Simulation summary

| formula | space group | theory | N(E) within ~0.2 eV of E_F [states/eV per atom] |
|---|---|---|---|
| ZrSi2 (zirconium disilicide) | Fddd, no. 70 | rSCAN | 0.311 |
| WCS | C2/m, no. 12 | optB88-vdW | 0.415 |